DFT results

When GaAl$_{3}$B$_{2}$As$_{6}$ (Cm, No. 8) ((001) biaxial strain, ε = -1.5%) is calculated with GGA-PBE, the largest Al–ligand distance in the first coordination shell is 2.523 angstrom and the out-of-plane strain normal to (001) is 0.914 %.
When EuGe$_{2}$P$_{2}$ (P4$_{2}$mc, No. 105) is calculated with PBE+U, the a-axis lattice constant is 7.537 angstrom and the lattice constant c is 8.333 angstrom.
We ran GGA-PBE on L12 NbZn$_{3}$ and found that its frequency of the lowest Γ-point optical mode (negative values denote imaginary frequencies) is 143.5 cm-1.
We ran PET-OMat-S (machine-learned potential) on Co$_{4}$HfZrSi$_{4}$ (C2/m, No. 12) and found that its V/N is 13.5 Å³/atom.